Simulation summary

[HSE06 on r²SCAN geometries] InGaZnO4 (amorphous, low density, 4.75 g/cm³), O atom (bonded to 3 Ga; to 3 Ga and 1 Zn without the defect; 3.75 Å from the defect) at interstitial H (charge -1; as H on metal; nearest metals In at 1.9 Å, In at 1.9 Å, Ga at 3.2 Å, Ga at 3.2 Å and Zn at 3.3 Å) (remark: such values missed their lab check; a learned potential made the glass; usually not the lowest form at this charge; includes a lasting rearrangement of the glass): quadrupole coupling C_Q of ¹⁷O = 5.55 MHz
[LAK on r²SCAN geometries] amorphous In-Ga-O with In:Ga = 1:5, O atom (bonded to 3 Ga at 1.90 to 1.97 Å), defect-free, quenched sample 1 (remark: such values missed their lab check; a learned potential made the glass): quadrupole coupling C_Q of ¹⁷O = 5.73 MHz
[r²SCAN with semicore states] amorphous oxide with a metal composition of In:Ga:Zn = 1:1:4, O atom (bonded to 1 In and 3 Zn at 1.92 to 2.19 Å), defect-free, quenched sample 4 (remark: such values missed their lab check; a learned potential made the glass): quadrupole coupling C_Q of ¹⁷O = -2.29 MHz
[LAK on r²SCAN geometries] amorphous In-Ga-Zn oxide (In:Ga:Zn = 2:2:1), O atom (bonded to 2 In and 2 Ga at 1.88 to 2.45 Å), defect-free, quenched sample 6 (remark: such values missed their lab check; a learned potential made the glass): quadrupole coupling C_Q of ¹⁷O = 4.22 MHz
[HSE06 on r²SCAN geometries] amorphous oxide with a metal composition of In:Ga:Zn = 4:1:1, O atom (bonded to 3 In; 2.59 Å from the defect) at an O vacancy holding one H (charge -1; as H on metal; the missing O was bonded to 4 In; nearest metals In at 1.8 Å, In at 2.0 Å, In at 2.6 Å, In at 2.8 Å and In at 3.4 Å) (remark: such values missed their lab check; a learned potential made the glass; it may ionize in a larger cell; metals trap two of the electrons, and in HSE06 such forms are almost never as stable as charge +1): quadrupole coupling C_Q of ¹⁷O = 5.69 MHz
[HSE06 on r²SCAN geometries] amorphous In-Ga-Zn oxide (In:Ga:Zn = 2:1:1), O atom (bonded to 3 In and 1 Zn; to 2 In and 1 Zn without the defect; 2.54 Å from the defect) at interstitial H (charge -1; as H on metal; nearest metals Zn at 1.6 Å, In at 2.0 Å, In at 2.4 Å, Zn at 2.8 Å and Ga at 3.7 Å) (remark: such values missed their lab check; a learned potential made the glass; usually not the lowest form at this charge; includes a lasting rearrangement of the glass): quadrupole coupling C_Q of ¹⁷O = 3.60 MHz
[LAK on r²SCAN geometries] amorphous oxide with a metal composition of In:Ga:Zn = 5:1:3, O atom (bonded to 1 In, 1 Ga and 2 Zn; 3.94 Å from the defect) at interstitial H (charge +1; as a hydroxyl; nearest metals Zn at 2.3 Å, In at 2.6 Å, In at 2.7 Å, In at 2.8 Å and In at 2.9 Å) (remark: such values missed their lab check; a learned potential made the glass; the sign means little, as η is near 1): quadrupole coupling C_Q of ¹⁷O = -2.07 MHz
[HSE06 on r²SCAN geometries] amorphous In-Zn-O with In:Zn = 5:1, O atom (bonded to 4 In; 3.35 Å from the defect) (the higher in coupling of 2 such) at an O vacancy holding one H (charge -1; as H on metal; the missing O was bonded to 3 In; nearest metals In at 1.9 Å, In at 2.0 Å, In at 2.4 Å, In at 2.7 Å and Zn at 4.0 Å) (remark: such values missed their lab check; a learned potential made the glass; the structure isn't a minimum in HSE06; it may ionize in a larger cell; metals trap two of the electrons, and in HSE06 such forms are almost never as stable as charge +1): quadrupole coupling C_Q of ¹⁷O = 2.87 MHz
[r2SCAN] amorphous In-Ga-Zn oxide (In:Ga:Zn = 1:3:6), O atom (bonded to 2 Ga and 1 Zn at 1.84 to 2.01 Å), defect-free, quenched sample 1 (remark: such values missed their lab check; a learned potential made the glass): quadrupole coupling C_Q of ¹⁷O = 5.14 MHz, field-gradient asymmetry η = 0.64
[HSE06 on r²SCAN geometries] amorphous In-Ga-O with In:Ga = 1:1, O atom (bonded to 1 In and 2 Ga at 1.83 to 2.12 Å), defect-free, quenched sample 4 (remark: such values missed their lab check; a learned potential made the glass): quadrupole coupling C_Q of ¹⁷O = 6.32 MHz
[LAK on r²SCAN geometries] amorphous oxide with a metal composition of In:Ga:Zn = 2:1:2, O atom (bonded to 4 In; 3.62 Å from the defect) at an O vacancy (charge +2; the missing O was bonded to 2 In and 2 Zn; nearest metals Zn at 1.8 Å, In at 2.3 Å, Zn at 2.9 Å, In at 2.9 Å and Zn at 3.2 Å) (remark: such values missed their lab check; a learned potential made the glass): quadrupole coupling C_Q of ¹⁷O = -2.14 MHz
[r2SCAN] amorphous In-Ga-Zn oxide (In:Ga:Zn = 1:3:2), O atom (neighbours Ga at 1.82 Å (which has 4 O), Zn at 1.87 Å (4 O), Ga at 1.88 Å (3 O); 3.06 Å from the defect) at an O vacancy (charge 0; the missing O was bonded to 3 Ga; nearest metals Ga at 1.4 Å, Ga at 1.7 Å, Ga at 1.9 Å, Zn at 3.5 Å and Zn at 3.5 Å) (remark: such values missed their lab check; a learned potential made the glass): quadrupole coupling C_Q of ¹⁷O = 4.53 MHz, field-gradient asymmetry η = 0.30